Relaxed structures from a DFT study of these cases:
- bis(ethylcyclopentadienyl)ruthenium adsorbed on a full inhibitor layer of 3-hexyne (bound by hexyne + H* → C6H11*; 2.8 per nm²) on wurtzite CoO(0001) with 5.7 bridging OH per nm² (a model of cobalt's native oxide)
- the reaction Ru(EtCp)2 → C14H17Ru* + H* (by C-H scission, and then H2O leaves to the gas; Ru(EtCp)2 = bis(ethylcyclopentadienyl)ruthenium) at a full inhibitor layer of 3-hexyne (bound by hexyne + H* → C6H11*; 2.8 per nm²) on wurtzite CoO(0001) with 5.7 bridging OH per nm² (a model of cobalt's native oxide)
- the reaction O-[C6H11]* + Ru(EtCp)2 → O-Ru(EtCp)* + [C6H11]EtCp (Ru(EtCp)2 = bis(ethylcyclopentadienyl)ruthenium) at a full inhibitor layer of 3-hexyne (bound by hexyne + H* → C6H11*; 2.8 per nm²) on wurtzite CoO(0001) with 5.7 bridging OH per nm² (a model of cobalt's native oxide)
- the reaction O-H* + Ru(EtCp)2 → O-Ru(EtCp)* + EtCpH (Ru(EtCp)2 = bis(ethylcyclopentadienyl)ruthenium) at a full inhibitor layer of 3-hexyne (bound by hexyne + H* → C6H11*; 2.8 per nm²) on wurtzite CoO(0001) with 5.7 bridging OH per nm² (a model of cobalt's native oxide)
- bis(ethylcyclopentadienyl)ruthenium adsorbed on a full inhibitor layer of 3-hexyne (bound by hexyne + H* → C6H11*; 2.8 per nm²), less one molecule per cell, on wurtzite CoO(0001) with 5.7 bridging OH per nm² (a model of cobalt's native oxide)
- the reaction Ru(EtCp)2 → C14H17Ru* + H* (by C-H scission, and then H2O leaves to the gas; Ru(EtCp)2 = bis(ethylcyclopentadienyl)ruthenium) at a full inhibitor layer of 3-hexyne (bound by hexyne + H* → C6H11*; 2.8 per nm²), less one molecule per cell, on wurtzite CoO(0001) with 5.7 bridging OH per nm² (a model of cobalt's native oxide)
- the reaction O-H* + Ru(EtCp)2 → O-Ru(EtCp)* + EtCpH (Ru(EtCp)2 = bis(ethylcyclopentadienyl)ruthenium) at a full inhibitor layer of 3-hexyne (bound by hexyne + H* → C6H11*; 2.8 per nm²), less one molecule per cell, on wurtzite CoO(0001) with 5.7 bridging OH per nm² (a model of cobalt's native oxide)
- the reaction O-[C6H11]* + Ru(EtCp)2 → O-Ru(EtCp)* + [C6H11]EtCp* (Ru(EtCp)2 = bis(ethylcyclopentadienyl)ruthenium) at a full inhibitor layer of 3-hexyne (bound by hexyne + H* → C6H11*; 2.8 per nm²), less one molecule per cell, on wurtzite CoO(0001) with 5.7 bridging OH per nm² (a model of cobalt's native oxide)

They can include metastable forms and reference structures, such as a clean host or a free molecule. Learned potentials proposed many of the starting structures, and made any amorphous part.

A slab (C18Co48H46O56), relaxed in r2SCAN+rVV10 with the first 40 atoms held:
168
Lattice="12.7368 0 0 -6.3684 11.0304 0 0 0 27.5" pbc="T T F"
H 1.754 0.906 6
H 8.122 0.905 6.001
H 0.161 3.662 6
H 6.529 3.664 6.001
H -1.429 6.42 6.001
H 4.937 6.42 6
H -3.023 9.176 6.001
H 3.343 9.177 6.001
O 1.616 0.841 6.953
O 7.983 0.842 6.953
O 4.662 0.851 7.036
O 11.029 0.853 7.035
O 0.023 3.599 6.952
O 3.07 3.609 7.035
O 6.391 3.6 6.953
O 9.437 3.61 7.036
O -1.568 6.356 6.953
O 1.477 6.366 7.035
O 4.799 6.357 6.953
O 7.845 6.368 7.035
O -3.161 9.113 6.953
O -0.115 9.124 7.035
O 3.206 9.114 6.953
O 6.253 9.125 7.036
Co -0.131 1.685 7.573
Co 6.237 1.686 7.574
Co -1.722 4.443 7.574
Co 4.645 4.444 7.574
Co -3.314 7.199 7.574
Co 3.053 7.201 7.574
Co -4.906 9.958 7.574
Co 1.461 9.959 7.574
Co 3.227 1.888 7.74
Co 9.595 1.89 7.74
Co 1.635 4.645 7.739
Co 8.002 4.647 7.74
Co 0.044 7.403 7.741
Co 6.411 7.405 7.739
Co -1.549 10.16 7.74
Co 4.818 10.162 7.739
O -0.063 1.846 9.516
O 6.343 1.814 9.529
O 4.755 4.535 9.514
O -1.645 4.601 9.514
O -3.242 7.348 9.52
O 3.153 7.337 9.528
O 1.559 10.048 9.516
O -4.81 10.124 9.505
O 3.219 1.834 9.695
O 9.537 1.878 9.699
O 1.621 4.618 9.695
O 7.956 4.628 9.712
O 0.033 7.347 9.7
O 6.372 7.386 9.694
O -1.547 10.122 9.697
O 4.776 10.16 9.706
Co 1.548 0.942 10.122
Co 7.927 0.859 10.137
Co -0.035 3.699 10.13
Co -1.63 6.447 10.145
Co 4.744 6.386 10.106
Co -3.206 9.204 10.116
Co 6.34 3.642 10.202
Co 3.154 9.171 10.188
Co 6.378 9.24 10.337
Co 4.801 0.925 10.404
Co 11.127 0.979 10.381
Co 3.196 3.678 10.378
Co 9.553 3.721 10.38
Co 1.613 6.447 10.423
Co 7.953 6.474 10.387
Co 0.018 9.181 10.409
O 7.995 0.646 12.043
O 1.505 0.895 12.042
O -0.058 3.657 12.048
O 4.821 6.197 12.013
O -3.24 9.168 12.032
O 6.389 3.542 12.146
O -1.669 6.409 12.065
O 3.238 9.097 12.124
O 3.161 3.652 12.331
O 6.381 9.251 12.321
O 4.804 0.922 12.38
O 11.067 1.03 12.383
O 9.54 3.734 12.374
O 1.644 6.45 12.398
O 7.898 6.501 12.394
O -0.012 9.15 12.37
Co -4.722 10.163 12.747
Co 6.518 1.704 12.822
Co 0.023 1.896 12.781
Co 4.847 4.479 12.847
Co -1.544 4.643 12.782
Co 3.363 7.26 12.8
Co -3.163 7.411 12.776
Co 6.203 7.362 12.833
Co 4.715 10.154 12.837
Co 9.344 1.84 12.877
Co 7.848 4.604 12.903
Co 1.68 9.961 12.913
Co 3.059 1.778 12.971
Co 1.481 4.536 13.024
Co -1.691 10.041 13.003
Co -0.121 7.28 13.051
O 1.418 2.632 14.087
O -0.167 5.408 14.099
O -1.819 8.163 14.104
O -3.354 10.885 14.096
O 7.889 1.968 14.214
O 4.779 7.555 14.176
H 4.753 8.401 14.649
H 2.55 8.524 14.618
H 7.789 2.803 14.704
H 5.193 3.298 14.776
H 2.967 4.649 14.771
O 7.421 4.57 14.837
O 4.409 10.291 14.79
H 1.339 2.621 15.045
C 5.071 4.365 15.02
C 2.174 9.496 14.965
H -0.279 5.393 15.053
H -1.975 8.226 15.051
H -5.119 9.043 15.171
C 6.288 4.984 15.337
H 0.106 9.016 15.277
C 3.231 10.367 15.312
C 3.051 0.032 15.442
H 5.111 0.3 15.441
H 10.611 1.944 15.408
H 0.985 0.482 15.5
C 3.716 4.744 15.577
H 6.88 6.972 15.635
H 3.704 5.799 15.838
C 0.968 9.343 15.867
C 4.219 0.261 16.07
C -4.66 10.945 16.099
H 8.451 0.895 16.163
C -5.132 9.493 16.171
C 6.528 6.153 16.27
H 0.682 10.308 16.288
C 9.41 0.413 16.353
C 10.52 1.451 16.381
H 3.223 2.82 16.445
H 6.581 9.429 16.541
H 11.486 1.001 16.611
H 1.465 7.352 16.569
C 3.217 3.876 16.73
H 7.42 5.833 16.822
H 4.704 7.243 16.768
H -4.483 8.895 16.815
H 2.197 4.154 17.015
C 1.206 8.33 16.989
H 1.727 0.349 17.101
H 10.302 2.218 17.128
H 5.53 2.341 17.282
C 5.492 6.672 17.257
H 2.956 10.946 17.329
C 4.438 0.477 17.538
H 6.561 0.933 17.483
H 3.851 3.978 17.613
H 0.32 8.204 17.617
H 2.036 8.636 17.631
C 5.629 1.394 17.815
H 5.032 5.868 17.833
H 3.54 0.897 18.002
H 5.987 7.338 17.968
H -1.754 10.55 18.05
H 5.727 1.607 18.881

A slab (C18Co48H46O56), relaxed in r2SCAN+rVV10 with the first 40 atoms held:
168
Lattice="12.7368 0 0 -6.3684 11.0304 0 0 0 27.5" pbc="T T F"
H 1.754 0.906 6
H 8.122 0.905 6.001
H 0.161 3.662 6
H 6.529 3.664 6.001
H -1.429 6.42 6.001
H 4.937 6.42 6
H -3.023 9.176 6.001
H 3.343 9.177 6.001
O 1.616 0.841 6.953
O 7.983 0.842 6.953
O 4.662 0.851 7.036
O 11.029 0.853 7.035
O 0.023 3.599 6.952
O 3.07 3.609 7.035
O 6.391 3.6 6.953
O 9.437 3.61 7.036
O -1.568 6.356 6.953
O 1.477 6.366 7.035
O 4.799 6.357 6.953
O 7.845 6.368 7.035
O -3.161 9.113 6.953
O -0.115 9.124 7.035
O 3.206 9.114 6.953
O 6.253 9.125 7.036
Co -0.131 1.685 7.573
Co 6.237 1.686 7.574
Co -1.722 4.443 7.574
Co 4.645 4.444 7.574
Co -3.314 7.199 7.574
Co 3.053 7.201 7.574
Co -4.906 9.958 7.574
Co 1.461 9.959 7.574
Co 3.227 1.888 7.74
Co 9.595 1.89 7.74
Co 1.635 4.645 7.739
Co 8.002 4.647 7.74
Co 0.044 7.403 7.741
Co 6.411 7.405 7.739
Co -1.549 10.16 7.74
Co 4.818 10.162 7.739
O 6.342 1.819 9.526
O -0.076 1.87 9.511
O 4.712 4.526 9.534
O -1.626 4.603 9.51
O -3.22 7.358 9.535
O 3.189 7.354 9.509
O 1.536 10.047 9.523
O -4.824 10.167 9.529
O 3.191 1.827 9.726
O 9.487 1.862 9.663
O 1.643 4.599 9.696
O 7.909 4.646 9.691
O -0.02 7.329 9.694
O 6.355 7.393 9.694
O -1.573 10.104 9.692
O 4.765 10.108 9.684
Co 4.745 6.377 10.14
Co -3.235 9.212 10.15
Co 7.91 0.852 10.187
Co 1.497 0.973 10.199
Co 6.311 3.646 10.205
Co -0.036 3.709 10.169
Co -1.649 6.408 10.238
Co 3.132 9.174 10.203
Co 11.09 0.951 10.268
Co 9.532 3.719 10.291
Co 1.619 6.469 10.31
Co 4.808 0.91 10.371
Co 3.185 3.665 10.44
Co 7.95 6.492 10.364
Co -0.002 9.164 10.396
Co 6.372 9.241 10.35
O 8.032 0.68 12.087
O 6.381 3.574 12.148
O 0.074 3.708 12.079
O 4.823 6.201 12.05
O 3.176 9.098 12.138
O -3.282 9.24 12.084
O 11.017 0.897 12.207
O 1.4 1.089 12.164
O 9.55 3.757 12.214
O -1.685 6.324 12.172
O 1.679 6.556 12.259
O 6.388 9.284 12.341
O 4.885 0.89 12.352
O 7.893 6.554 12.361
O -0.051 9.128 12.355
O 3.159 3.645 12.477
Co -4.753 10.284 12.733
Co 3.159 1.732 12.802
Co 6.581 1.751 12.842
Co -0.204 1.943 12.814
Co 7.916 4.625 12.758
Co 1.544 4.702 12.839
Co 3.364 7.285 12.816
Co -3.157 7.429 12.771
Co 6.204 7.39 12.846
Co 4.669 10.11 12.849
Co 1.613 9.986 12.914
Co 9.466 1.874 12.961
Co 4.889 4.514 12.961
Co -1.535 4.55 12.994
Co -0.114 7.252 13.011
Co -1.693 10.036 13.033
O 2.934 0.139 14.136
O -1.557 2.789 14.095
O 0.126 5.508 14.113
O -1.844 8.208 14.103
O 7.946 2.075 14.231
O 4.764 7.598 14.195
H 2.351 8.599 14.644
H 7.911 2.94 14.669
O 7.746 4.756 14.725
H 4.704 8.426 14.694
H 5.584 3.306 14.794
O 4.243 10.351 14.783
H -0.516 10.879 14.817
H 2.257 2.481 15.02
H 11.144 2.69 15.049
C 5.415 4.369 15.034
H 7.28 8.999 14.996
C 2.001 9.58 14.995
H 0.101 5.429 15.07
H -1.96 8.15 15.054
C 6.638 5.028 15.316
C 2.419 0.421 15.358
C 3.096 10.396 15.364
H 3.311 4.338 15.451
H 0.214 8.588 15.555
C 2.069 1.667 15.724
H 8.66 6.932 15.802
H 6.422 10.329 15.769
C -0.185 10.668 15.846
C 0.766 9.477 15.878
C -5.527 9.59 15.915
C 4.242 4.6 15.965
H 6.156 6.967 15.977
H 8.816 1.228 16.062
H -3.369 9.553 16.118
H 6.652 0.559 16.192
H -0.012 3.412 16.167
H 4.158 5.667 16.185
C -4.192 10.264 16.242
H 11.36 1.13 16.29
C 6.73 6.117 16.358
H -1.079 10.487 16.447
C 9.345 0.367 16.488
C 8.165 6.509 16.679
H 6.899 8.915 16.712
H 1.452 4.19 16.76
H 1.05 9.285 16.923
C 1.42 2.036 17.03
H 4.319 2.711 17.016
C 0.731 3.395 16.968
H 8.745 5.639 16.989
C 10.681 0.793 17.074
H 0.683 1.279 17.312
C 4.346 3.778 17.251
H 6.206 5.796 17.262
H -4.185 10.584 17.286
H 2.323 10.994 17.266
H 8.193 7.247 17.482
H 4.809 10.994 17.582
H 10.547 1.601 17.795
H 2.157 2.053 17.843
H 5.286 3.974 17.771
H 0.231 3.632 17.909
H 3.528 3.993 17.944

A slab (C32Co48H64O56Ru), relaxed in r2SCAN+rVV10 with the first 40 atoms held:
201
Lattice="12.7368 0 0 -6.3684 11.0304 0 0 0 30" pbc="T T F"
H 1.754 0.906 6
H 8.122 0.905 6.001
H 0.161 3.662 6
H 6.529 3.664 6.001
H -1.429 6.42 6.001
H 4.937 6.42 6
H -3.023 9.176 6.001
H 3.343 9.177 6.001
O 1.616 0.841 6.953
O 7.983 0.842 6.953
O 4.662 0.851 7.036
O 11.029 0.853 7.035
O 0.023 3.599 6.952
O 3.07 3.609 7.035
O 6.391 3.6 6.953
O 9.437 3.61 7.036
O -1.568 6.356 6.953
O 1.477 6.366 7.035
O 4.799 6.357 6.953
O 7.845 6.368 7.035
O -3.161 9.113 6.953
O -0.115 9.124 7.035
O 3.206 9.114 6.953
O 6.253 9.125 7.036
Co -0.131 1.685 7.573
Co 6.237 1.686 7.574
Co -1.722 4.443 7.574
Co 4.645 4.444 7.575
Co -3.314 7.199 7.574
Co 3.053 7.201 7.575
Co -4.906 9.958 7.574
Co 1.461 9.959 7.574
Co 3.227 1.888 7.74
Co 9.595 1.89 7.74
Co 1.635 4.645 7.739
Co 8.002 4.647 7.74
Co 0.044 7.403 7.741
Co 6.411 7.405 7.74
Co -1.549 10.16 7.74
Co 4.818 10.162 7.739
O 6.322 1.831 9.537
O -0.069 1.858 9.503
O 4.706 4.512 9.547
O -1.665 4.628 9.504
O 3.198 7.328 9.524
O -3.244 7.416 9.507
O 1.584 10.054 9.505
O -4.852 10.16 9.517
O 3.221 1.823 9.717
O 9.532 1.908 9.694
O 1.653 4.58 9.695
O 7.933 4.647 9.698
O 0.049 7.311 9.679
O 6.31 7.392 9.694
O -1.544 10.115 9.705
O 4.769 10.162 9.699
Co 7.923 0.875 10.083
Co -0.045 3.719 10.087
Co -1.645 6.473 10.118
Co -3.245 9.26 10.131
Co 1.524 0.972 10.166
Co 6.319 3.669 10.222
Co 4.74 6.344 10.218
Co 3.169 9.155 10.19
Co 11.126 0.986 10.349
Co 7.934 6.511 10.317
Co 0.045 9.148 10.342
Co 4.802 0.917 10.414
Co 9.535 3.759 10.379
Co 1.649 6.426 10.38
Co 6.355 9.239 10.362
Co 3.179 3.643 10.483
O 8.008 0.671 11.996
O -0.112 3.664 11.982
O -1.723 6.501 12.025
O 1.455 1.048 12.09
O 4.84 6.099 12.135
O 3.225 9.086 12.128
O -3.313 9.337 12.066
O 6.453 3.586 12.159
O 11.06 1.009 12.332
O 1.71 6.431 12.322
O 7.908 6.614 12.281
O 0.059 9.066 12.291
O 6.339 9.272 12.347
O 4.849 0.859 12.443
O 9.523 3.803 12.365
O 3.1 3.558 12.499
Co -3.19 7.511 12.718
Co 6.58 1.732 12.765
Co 9.384 1.877 12.762
Co -1.536 4.731 12.786
Co 3.376 7.24 12.803
Co -1.603 9.949 12.826
Co -4.822 10.288 12.803
Co -0.079 1.977 12.871
Co 7.88 4.738 12.911
Co 6.211 7.366 12.897
Co 1.665 9.984 12.861
Co 4.665 10.158 12.87
Co 3.106 1.662 12.982
Co 4.834 4.355 12.993
Co 1.375 4.55 12.992
Co -0.088 7.185 13.021
O -0.154 5.465 13.991
O -1.822 8.27 14.03
O 8.021 2.121 14.196
O 4.737 7.625 14.203
O 2.415 0.253 14.341
O 0.616 2.895 14.487
H 6.349 3.235 14.481
H 2.384 8.663 14.527
O 7.282 5.526 14.649
H 4.681 8.461 14.685
H -4.243 8.856 14.75
H -0.557 10.772 14.715
H 7.993 1.414 14.848
O 4.221 10.477 14.789
H 1.173 2.302 15.008
C 5.628 3.885 14.975
H 2.322 4.672 14.982
H -1.971 8.355 14.976
C 2.012 9.603 14.956
H 9.743 3.425 15.202
C 6.296 5.064 15.337
H -2.611 6.072 15.343
H 0.267 8.515 15.445
C 3.075 10.429 15.37
H 4.5 2.184 15.456
H 6.344 10.015 15.569
C -3.871 10.783 15.594
C -4.34 9.358 15.722
C -0.252 10.556 15.749
Ru -0.243 4.473 15.825
C 0.762 9.424 15.799
C 10.336 3.943 15.944
C 1.835 5.006 15.901
C 4.821 3.095 15.973
C -2.241 5.348 16.059
H 3.291 6.594 16.135
H 6.519 8.334 16.075
H 6.504 0.46 16.155
H 5.517 6.807 16.202
H 1.64 7.153 16.233
C 6.942 9.33 16.173
H 9.519 1.313 16.299
H 3.906 3.61 16.27
H -1.16 10.321 16.309
H -3.714 8.791 16.421
H 3.079 1.528 16.509
C 2.292 6.316 16.497
C 9.328 0.278 16.593
C 5.915 5.855 16.558
C 2.829 0.489 16.667
H 1.719 3.017 16.915
H 7.918 6.584 16.912
H 1.017 9.229 16.851
H 8.327 0.233 17.019
H 6.628 2.393 16.962
C -1.656 3.354 17.026
C 1.586 4.092 16.966
H -1.261 7.778 16.98
H 5.106 5.359 17.094
H 11.188 2.302 17.238
C 5.609 2.692 17.226
C -1.441 5.676 17.201
H 6.856 9.645 17.214
H 4.998 11.012 17.264
C 7.121 6.088 17.466
C 3.986 10.883 17.645
H 5.133 1.861 17.752
C -1.114 4.415 17.806
H 7.524 5.145 17.844
C -1.194 7.03 17.776
H 5.693 3.522 17.93
H 3.859 9.831 17.911
C 2.273 6.066 17.978
C 2.904 0.004 18.081
C 1.865 4.806 18.222
H -0.17 7.079 18.158
H -3.855 10.018 18.171
H 6.848 6.713 18.319
H -2.414 10.978 18.407
H -3.207 7.359 18.535
H 10.24 0.448 18.552
H -0.529 4.297 18.705
H 3.676 7.443 18.746
H 1.101 0.998 18.772
H 2.037 8.024 18.751
C -2.177 7.376 18.897
C 2.158 0.926 19.046
H 2.577 1.935 19.013
C 2.643 7.129 18.954
H 1.756 4.363 19.205
H -1.975 8.369 19.303
H -2.102 6.652 19.712
H 2.224 0.568 20.075
C 2.507 6.735 20.416
H 3.133 5.871 20.648
H 1.474 6.471 20.655
H 2.806 7.553 21.073

A slab (C25Co48H54O56Ru), relaxed in r2SCAN+rVV10 with the first 40 atoms held:
184
Lattice="12.7368 0 0 -6.3684 11.0304 0 0 0 30" pbc="T T F"
H 1.754 0.906 6
H 8.122 0.905 6.001
H 0.161 3.662 6
H 6.529 3.664 6.001
H -1.429 6.42 6.001
H 4.937 6.42 6
H -3.023 9.176 6.001
H 3.343 9.177 6.001
O 1.616 0.841 6.953
O 7.983 0.842 6.953
O 4.662 0.851 7.036
O 11.029 0.853 7.035
O 0.023 3.599 6.952
O 3.07 3.609 7.035
O 6.391 3.6 6.953
O 9.437 3.61 7.036
O -1.568 6.356 6.953
O 1.477 6.366 7.035
O 4.799 6.357 6.953
O 7.845 6.368 7.035
O -3.161 9.113 6.953
O -0.115 9.124 7.035
O 3.206 9.114 6.953
O 6.253 9.125 7.036
Co -0.131 1.685 7.573
Co 6.237 1.686 7.574
Co -1.722 4.443 7.574
Co 4.645 4.444 7.575
Co -3.314 7.199 7.574
Co 3.053 7.201 7.575
Co -4.906 9.958 7.574
Co 1.461 9.959 7.574
Co 3.227 1.888 7.74
Co 9.595 1.89 7.74
Co 1.635 4.645 7.739
Co 8.002 4.647 7.74
Co 0.044 7.403 7.741
Co 6.411 7.405 7.74
Co -1.549 10.16 7.74
Co 4.818 10.162 7.739
O 6.33 1.819 9.536
O -0.083 1.871 9.507
O 4.73 4.519 9.533
O -1.67 4.613 9.51
O -3.244 7.373 9.525
O 3.197 7.363 9.508
O 1.564 10.052 9.51
O -4.825 10.164 9.51
O 3.228 1.824 9.71
O 9.53 1.887 9.696
O 1.646 4.585 9.688
O 7.935 4.63 9.71
O 0.014 7.304 9.683
O 6.367 7.406 9.694
O -1.558 10.095 9.703
O 4.779 10.176 9.701
Co 7.923 0.867 10.117
Co 1.521 0.981 10.136
Co -0.05 3.726 10.116
Co 4.758 6.376 10.124
Co -3.245 9.222 10.139
Co 6.325 3.649 10.231
Co -1.654 6.439 10.178
Co 3.168 9.186 10.188
Co 1.647 6.443 10.335
Co 6.374 9.26 10.347
Co 4.807 0.9 10.398
Co 11.125 0.993 10.382
Co 3.191 3.657 10.439
Co 9.539 3.734 10.387
Co 7.946 6.479 10.376
Co 0.032 9.14 10.354
O 7.997 0.666 12.03
O -0.072 3.721 12.014
O 4.854 6.188 12.029
O 1.445 1.049 12.056
O -1.729 6.421 12.098
O 3.226 9.141 12.123
O -3.334 9.256 12.075
O 6.407 3.535 12.178
O 1.742 6.478 12.268
O 0.024 9.054 12.309
O 6.362 9.308 12.332
O 4.841 0.826 12.412
O 11.067 1.035 12.375
O 3.143 3.596 12.442
O 9.551 3.754 12.369
O 7.886 6.507 12.366
Co 6.545 1.697 12.817
Co 9.362 1.857 12.842
Co 3.395 7.293 12.761
Co -3.21 7.443 12.775
Co 6.22 7.402 12.819
Co -4.789 10.294 12.79
Co 3.122 1.703 12.884
Co -0.051 2.007 12.864
Co 4.851 4.478 12.906
Co 1.478 4.606 12.94
Co 7.871 4.598 12.95
Co -1.539 4.669 12.926
Co -1.644 9.928 12.863
Co 1.64 9.969 12.884
Co 4.684 10.176 12.888
Co -0.09 7.17 12.994
O 0.059 5.51 14.029
O 4.78 7.643 14.141
O -1.878 8.252 14.066
O 2.536 0.302 14.234
O 7.922 2.078 14.253
O 0.759 2.958 14.431
H 2.425 8.575 14.507
H 4.745 8.442 14.684
O 7.483 4.99 14.814
O 4.237 10.424 14.818
H -0.593 10.584 14.847
H 7.916 1.371 14.905
H 5.409 3.387 14.898
C 5.166 4.455 15.008
H -2.015 8.311 15.015
C 2.036 9.5 14.952
H 1.197 2.386 15.076
H 3.071 4.123 15.185
H -4.211 9.099 15.164
C 6.326 5.213 15.313
Ru -0.612 4.285 15.421
H 3.535 5.789 15.404
C 3.084 10.339 15.382
H 9.492 3.106 15.518
H 0.36 8.331 15.465
C 2.668 0.093 15.556
C 3.826 4.762 15.658
H -3.065 5.761 15.709
H 6.896 7.163 15.846
C 0.822 9.252 15.832
H 6.437 10.346 15.85
H 3.439 1.991 15.94
C -0.252 10.333 15.86
C -4.211 9.784 16.022
C 10.227 3.626 16.119
C -2.415 5.062 16.218
H 6.443 0.243 16.311
C 6.323 6.352 16.302
C 3.133 1.046 16.387
H 9.695 1.139 16.424
H -1.131 10.011 16.425
H 5.315 6.721 16.483
C 9.307 0.144 16.628
C -5.624 9.909 16.589
H -1.122 7.451 16.722
H -3.544 9.35 16.775
H 8.265 0.243 16.923
H 6.706 8.942 16.887
H 1.126 9.032 16.865
C -1.512 3.052 16.972
H 11.44 2.003 17.104
C -1.333 5.382 17.086
C 3.718 4.578 17.173
H 8.022 5.586 17.416
H 4.11 3.607 17.483
C -0.776 4.123 17.542
H 2.671 4.639 17.483
C -0.933 6.745 17.534
H 4.779 10.451 17.517
H -5.62 10.557 17.465
C 7.003 5.924 17.606
H 4.268 5.345 17.718
H 0.145 6.772 17.719
C 3.725 10.535 17.776
C 3.288 0.895 17.869
H 3.35 9.534 18
H 6.463 5.104 18.084
H -3.104 10.866 18.144
H 4.279 1.258 18.169
H 0.088 4.022 18.184
H 7.04 6.759 18.309
H 1.227 1.311 18.451
H 2.285 2.714 18.514
H -2.771 7.187 18.601
H 10.005 0.111 18.679
C 2.237 1.642 18.701
C -1.695 7.189 18.785
H -1.4 8.198 19.083
H -1.5 6.517 19.623
H 2.395 1.479 19.77

A slab (C18Co48H46O56), relaxed in r2SCAN+rVV10 with the first 40 atoms held:
168
Lattice="12.7368 0 0 -6.3684 11.0304 0 0 0 27.5" pbc="T T F"
H 1.754 0.906 6
H 8.122 0.905 6.001
H 0.161 3.662 6
H 6.529 3.664 6.001
H -1.429 6.42 6.001
H 4.937 6.42 6
H -3.023 9.176 6.001
H 3.343 9.177 6.001
O 1.616 0.841 6.953
O 7.983 0.842 6.953
O 4.662 0.851 7.036
O 11.029 0.853 7.035
O 0.023 3.599 6.952
O 3.07 3.609 7.035
O 6.391 3.6 6.953
O 9.437 3.61 7.036
O -1.568 6.356 6.953
O 1.477 6.366 7.035
O 4.799 6.357 6.953
O 7.845 6.368 7.035
O -3.161 9.113 6.953
O -0.115 9.124 7.035
O 3.206 9.114 6.953
O 6.253 9.125 7.036
Co -0.131 1.685 7.573
Co 6.237 1.686 7.574
Co -1.722 4.443 7.574
Co 4.645 4.444 7.574
Co -3.314 7.199 7.574
Co 3.053 7.201 7.574
Co -4.906 9.958 7.574
Co 1.461 9.959 7.574
Co 3.227 1.888 7.74
Co 9.595 1.89 7.74
Co 1.635 4.645 7.739
Co 8.002 4.647 7.74
Co 0.044 7.403 7.741
Co 6.411 7.405 7.739
Co -1.549 10.16 7.74
Co 4.818 10.162 7.739
O 6.336 1.822 9.532
O -0.067 1.854 9.514
O 4.744 4.54 9.515
O -1.645 4.614 9.511
O 3.156 7.336 9.531
O -3.243 7.359 9.515
O -4.817 10.126 9.504
O 1.564 10.055 9.519
O 3.222 1.836 9.695
O 9.532 1.878 9.696
O 1.62 4.623 9.695
O 7.946 4.633 9.709
O 0.037 7.356 9.7
O 6.354 7.385 9.694
O -1.543 10.131 9.699
O 4.772 10.16 9.706
Co 1.548 0.947 10.112
Co 7.919 0.866 10.139
Co -0.036 3.707 10.128
Co 4.738 6.379 10.141
Co -1.629 6.461 10.136
Co -3.206 9.215 10.112
Co 6.325 3.651 10.21
Co 3.154 9.167 10.193
Co 6.372 9.237 10.337
Co 4.799 0.931 10.42
Co 11.124 0.98 10.374
Co 3.19 3.68 10.385
Co 9.55 3.726 10.356
Co 1.616 6.452 10.429
Co 7.947 6.485 10.372
Co 0.021 9.19 10.413
O 7.989 0.665 12.049
O 1.5 0.896 12.03
O -0.07 3.66 12.047
O 4.818 6.162 12.049
O -3.234 9.182 12.027
O -1.667 6.426 12.055
O 3.244 9.09 12.133
O 6.37 3.561 12.152
O 3.138 3.64 12.336
O 9.541 3.74 12.347
O 6.372 9.234 12.319
O 4.804 0.924 12.402
O 11.063 1.028 12.374
O 1.645 6.456 12.401
O 7.902 6.52 12.371
O 0.001 9.162 12.377
Co -4.735 10.157 12.728
Co 6.517 1.725 12.828
Co 0.02 1.893 12.768
Co -1.554 4.659 12.768
Co 3.372 7.255 12.814
Co -3.16 7.421 12.77
Co 4.719 10.155 12.84
Co 9.355 1.853 12.864
Co 4.808 4.449 12.924
Co 7.855 4.617 12.852
Co 6.2 7.345 12.853
Co 1.694 9.977 12.904
Co 3.042 1.774 12.989
Co 1.461 4.531 13.029
Co -0.116 7.293 13.042
Co -1.697 10.049 13.015
O 1.395 2.633 14.096
O -0.196 5.438 14.086
O -1.82 8.195 14.104
O -3.413 10.912 14.095
O 7.911 2.011 14.21
O 4.788 7.537 14.206
H 7.857 2.835 14.718
H 5.501 3.096 14.697
H 2.627 5.273 14.722
H 4.769 8.381 14.683
H 2.517 8.603 14.668
O 7.482 4.771 14.786
O 4.453 10.294 14.79
C 5.202 4.101 15.026
H -0.297 5.428 15.041
H -1.999 8.283 15.045
C 2.187 9.599 14.992
H 1.296 2.587 15.05
H 7.622 8.835 15.113
C 6.326 4.893 15.344
H 0.131 9.091 15.262
C 3.274 10.435 15.309
H 0.844 0.271 15.434
H 4.98 0.255 15.534
C -3.433 10.973 15.453
H 9.833 1.447 15.816
H 3.466 3.139 15.78
C 2.985 5.229 15.76
C 0.932 9.569 15.835
C 3.982 4.091 15.941
H 3.426 6.208 15.95
H 0.587 10.588 16.022
C 4.078 0.129 16.135
H 6.743 6.829 16.066
C -5.182 9.291 16.109
C -4.792 10.768 16.053
C 9.56 0.517 16.323
H 2.113 5.1 16.406
C 6.298 5.912 16.451
H 6.526 9.169 16.452
H 8.545 0.643 16.696
H 5.283 6.143 16.764
H -4.518 8.735 16.776
H 4.294 4.081 16.993
H 1.481 7.808 16.975
H 1.531 0.166 17.058
H 11.562 0.214 17.092
C 1.107 8.82 17.156
H 8.147 5.192 17.321
C 10.541 0.262 17.471
C 4.273 0.136 17.619
H 6.212 1.112 17.561
C 7.122 5.392 17.634
H 0.164 8.738 17.704
H 1.829 9.325 17.802
H 4.871 2.209 17.866
H -1.711 10.191 17.946
H 6.702 4.465 18.032
H 3.958 10.35 17.98
H 3.316 0.262 18.134
C 5.255 1.212 18.081
H 10.481 1.065 18.208
H 7.142 6.128 18.44
H 5.447 1.14 19.154
